2-atom Rh cluster on bare NiSi(010), in the setting Pnma, whose b is the shortest axis, putative ground state, reactive adsorption included by r2SCAN+rVV10 (remark: may include a change of the surface itself; it reacts with the surface, and a lower structure may well be missing; the thin slab distorts; the surface is metastable, as it has a lower form) -> minimum intra-cluster Rh-Rh bond length 3.03 angstrom, nearest-neighbor distance to a surface Si atom 2.29 angstrom, Bader net charge on the supported cluster (positive = electron-deficient) -1.75 e, Hirshfeld-partitioned net spin moment on the supported cluster 0.0 μB, cluster–substrate binding energy excluding the relaxation of the detached cluster (positive = bound) 12.23 eV
amorphous SiO2 with 4.1 OH per nm², reaction O-H* + RuCp2 → O-Ru(C5H5)* + CpH (RuCp2 = bis(cyclopentadienyl)ruthenium) at a full inhibitor layer of bis(dimethylamino)dimethylsilane (bound by SiMe2(NMe2)2 + H* → SiC4H12N* + C2H7N; 2.1 per nm²), 1.45 nm² cell, gas at 10 Pa by transition-state theory on optB88-vdW//r2SCAN+rVV10 (remark: not checked against measurements; one patch of a glass that a learned potential made; the separated products may be too high; the slab has a lower form; with estimated vibrations) -> Arrhenius activation energy for desorption of the gaseous product at 250 °C 1.13 eV, lg(k_des/s⁻¹) for gaseous product desorption, T = 250 °C 7.1
InGaZnO4 in the amorphous phase, Zn atom (bonded to 4 O; 3.50 Å from the defect) at an O vacancy holding one H (charge -1; as H on metal; the missing O was bonded to 2 In and 2 Zn; nearest metals Zn at 1.6 Å, Zn at 2.2 Å, In at 2.3 Å, In at 2.6 Å and Zn at 3.1 Å) by DFT-r2SCAN (remark: such values missed their lab check; a learned potential made the glass; it may ionize in a larger cell; metals trap two of the electrons, and in HSE06 such forms are almost never as stable as charge +1; includes a lasting rearrangement of the glass) -> ⁶⁷Zn NQCC (C_Q) 14.3 MHz, η (EFG) 0.81
reaction TiCpCl3* → Ti(cyclo[CCHCHCHCH])Cl3* + H* on Si-terminated C49-TiSi2(021) (axes a < c < b) by harmonic transition-state theory on rev-vdW-DF2 (remark: this method missed its lab check on barriers; further bonds break past the saddle) -> log10 of the rate constant of the forward reaction in s⁻¹ at 200 °C 4.1, log10 of the rate constant of the forward reaction in s⁻¹ at 300 °C 5.5, log10 of the rate constant of the forward reaction in s⁻¹ at 400 °C 6.4, log10 of the reverse rate constant in s⁻¹ at 300 °C, per site at unit coverages -1.8, base-10 logarithm of the reactive sticking coefficient at 300 °C -7.8
Ge-doped Mo(110) (one substitutional Ge in the topmost layer) by RPBE on rescaled rev-vdW-DF2 geometries (remark: the same calculation in rev-vdW-DF2 missed its lab check on pure metals) -> formation energy of substitutional Ge on the Mo site (referenced to the elemental solids) -1.44 eV, segregation energy E_seg with respect to the same type of site at a depth of 4.4 Å (negative if this site is favoured) -1.55 eV
gas-phase reaction W(vtms)(CO)5 → W(CO)5 + SiMe3(vinyl), vtms: vinyltrimethylsilane by ωB97M-V//PBE0-D3(BJ) (remark: this method missed its lab check) -> enthalpy of bond dissociation at 298 K 149.7 kJ/mol, ΔG_rxn at 298 K and 1 bar 93 kJ/mol, ΔG_rxn at 500 K and 1 bar 53 kJ/mol, ΔG_rxn at 700 K and 1 bar 13 kJ/mol
β-Si3N4(0001) with 6.0 NH2/nm² and 6.0 NH/nm², band of the rock of NH2 bonded to Si (the 2nd highest in wavenumber of 3 such; one mode per cell) at the reacting site after the step N-H* + Hf(NMe2)4 → N-Hf(NMe2)3* + HNMe2, cell covering 1.5 square nanometres by r2SCAN+rVV10 (remark: such values missed their lab check in r2SCAN+rVV10; the product may have lower forms; less sure, as it couples to atoms that were held) -> harmonic wavenumber 857 cm-1, harmonic frequency with H replaced by D 652 cm-1
amorphous In-Ga-Zn oxide (In:Ga:Zn = 2:2:1), O atom (bonded to 2 In, 1 Ga and 1 Zn at 1.91 to 2.17 Å), defect-free, quenched sample 7 by DFT-r2SCAN (remark: such values missed their lab check; a learned potential made the glass) -> ¹⁷O quadrupole coupling constant (C_Q) 1.21 MHz, η (EFG) 0.79
Cl/O/Ru(0001) coadsorption system (11.9 Cl/nm² added to 1/4 ML of hcp-site O in a 2×2 pattern), reaction Cl(g) → Cl(surface), simulation cell with a 1.01 nm² cross-section parallel to the surface by rev-vdW-DF2//r2SCAN+rVV10 (remark: r2SCAN+rVV10 missed its lab check; a rebuilt layer, which a real surface needn't reach) -> mean energy change of the reaction on going from zero to this coverage -2.67 eV
amorphous HfO2 with 6.7 OH per nm², reaction O-H* + Hf(MeCp)2Me(OMe) → O-Hf(MeCp)2Me* + MeOH (Hf(MeCp)2Me(OMe) = methoxo(methyl)bis(methylcyclopentadienyl)hafnium) at a full inhibitor layer of (dimethylamino)trimethylsilane (bound by SiMe3(NMe2) + H* → SiC3H9* + C2H7N; 2.5 per nm²), 1.19 nm² cell by rev-vdW-DF2//r2SCAN+rVV10 (remark: not checked against measurements; a surface atom is drawn up, over an unknown barrier; an unconfirmed saddle; one patch of a glass that a learned potential made) -> transition-state energy relative to the separated reactants 1.62 eV, ΔE‡ (from the adsorbed state) 2.29 eV, ΔETS = ETS(with inhibitor) − ETS(without inhibitor), best site on each surface 2.11 eV
removal of one oxygen atom from an isolated RuO2F molecule to leave RuOF by PBE0-D3(BJ)//ωB97X-D3(BJ) (remark: not checked against measurements; a ground state's spin is unsure) -> bond dissociation energy at 0 K 4.61 eV
orthorhombic PdTl2Se2 (Pbam, no. 55), r2SCAN-optimized geometry with lattice parameters c < a < b by DFT-PBEsol (remark: without dispersion, so weakly bound layers or chains may lie too far apart; it has a gap, or nearly one, in some functional, so may be no metal) -> areal ballistic conductance for transport normal to the (001) plane 0.0568 ×10¹⁵ S/m², areal ballistic conductance for transport normal to the (100) plane 0.0459 ×10¹⁵ S/m², areal ballistic conductance for transport normal to the (010) plane 0.0646 ×10¹⁵ S/m², areal ballistic conductance for transport normal to the (110) plane 0.0528 ×10¹⁵ S/m², areal ballistic conductance for transport normal to the (101) plane 0.0552 ×10¹⁵ S/m², areal ballistic conductance for transport normal to the (011) plane 0.0586 ×10¹⁵ S/m²
hexagonal Cu4Hf3Si2 (P-62m, no. 189), crystal structure from r2SCAN by DFT-HSE06 -> average carrier speed at the Fermi level 4.00 ×10⁵ m/s
ionizing collision of an electron with a free CBr3 molecule producing CBr2 + Br⁺ + 2e by ωB97M-V//ωB97X-D3(BJ) (remark: not checked against measurements) -> Eth (thermochemical, 0 K) 13.94 eV
transition state of the second step of aqueous silicon–nitrogen bond cleavage by HF in the silicon nitride model compound Si(NH2)2(OH)–N(SiH3)2, 3 further explicit waters, etchant at 1 mol/L, associative path; at this point: H transfer by B3LYP-D4/C-PCM -> distance between the central Si and the leaving N 1.754 angstrom, modulus of the imaginary frequency ωi 1006 cm-1
Σ29 (520)[001] symmetric tilt grain boundary in diamond-cubic Si by DFT-r2SCAN (remark: not checked against measurements) -> grain boundary formation energy 0.540 J m-2, interfacial excess volume per unit area 0.09 angstrom